Computed values

hybrid DFT (HSE06) gives the (10-1) facet of Ca₂CrHfO₆ (calcium chromium hafnium oxide) (P2₁/c, monoclinic) (O-terminated, with O and O beneath, from the bulk band edges) an ionization energy of 6.7 eV.
r2SCAN+rVV10 predicts that the (001) facet of NbS₂Cl₂ (C2/m, monoclinic) (S-terminated, with 2 Cl, S and 2 Nb beneath, from the bulk band edges) has an ionization energy of 5.7 eV.
hybrid DFT (HSE06) predicts that the (210) facet of perovskite CdCsF₃ (terminated by F (out of CsF), with CdF (out of CdF₂) and CsF beneath, from the bulk band edges) has an ionization energy of 8.7 eV.
r2SCAN+U predicts that the (110) surface of Ca3Mn2Si3O12 (I41/a) (ending in half a plane of O over Mn4O4, from the bulk band edges) has an ionization energy of 5.9 eV.
hybrid DFT (HSE06) predicts that the (0001) surface of Sr4Nb2O9 (P63/m) (ending in half a plane of Sr over 3 O, from the bulk band edges) has an ionization energy of 4.6 eV.
DFT (r2SCAN) predicts that the (010) facet of KH₃S₂O₈ (P2₁/c, monoclinic) (terminated by 2 O, with half a plane of K and S beneath, from the bulk band edges) has an ionization energy of 7.6 eV.
hybrid DFT (HSE06) predicts that the (100) facet of Na₄OI₂ (I4/mmm, tetragonal) (Na₄OI₂-terminated, with Na₄OI₂ beneath, from the bulk band edges) has an ionization energy of 5.3 eV.
DFT (r2SCAN) gives the (102) facet of Cu₂InGaS₄ (copper indium gallium sulfide) (I-4, tetragonal) (S-terminated, with Cu₂InGaS₂ beneath, from the bulk band edges) an ionization energy of 5.3 eV.
hybrid DFT (HSE06) predicts that the (110) facet of Ca₂CrN₃ (calcium chromium nitride) (P-1, triclinic) (Ca-terminated, with N beneath, from the bulk band edges) has an ionization energy of 2.5 eV.
r2SCAN+rVV10 predicts that the (010) facet of C₃₂H₂₈CaO₁₄PbS₄ (C2/m, monoclinic) (terminated by 2 O (out of C₂O₂), with S (out of C₂S), 2 H, 2 C (out of C₂S), 2 C, 2 H, 2 C (out of C₂O₂) and 2 C beneath, from the bulk band edges) has an ionization energy of 7.4 eV.
hybrid DFT (HSE06) predicts that the (110) facet of AgAlS₂O₈ (C2/m, monoclinic) (terminated by half a plane of O, with S, half a plane of O and 2 O beneath, from the bulk band edges) has an ionization energy of 10.2 eV.
hybrid DFT (HSE06) predicts that the (0001) surface of 1T-PtS2 (P-3m1) (ending in S over Pt, from the bulk band edges) has an ionization energy of 6.0 eV.
hybrid DFT (HSE06) gives the (101) surface of InSbS3 (Pnma) (ending in Sb over S and S, from the bulk band edges) an ionization energy of 5.3 eV.
hybrid DFT (HSE06) predicts that the (100) facet of CuAu-ordered AlGaN₂ (GaN-terminated, with AlN beneath, from the bulk band edges) has an ionization energy of 6.8 eV.
hybrid DFT (HSE06) gives the (100) surface of InGaN2 (Pmc21) (ending in GaN over InN, from the bulk band edges) an ionization energy of 6.5 eV.
DFT (r2SCAN) gives the (1-13) facet of La₄Cu₆MnS₁₀ (lanthanum copper manganese sulfide) (P-1, triclinic) (terminated by 2 S, with La beneath, from the bulk band edges) an ionization energy of 4.5 eV.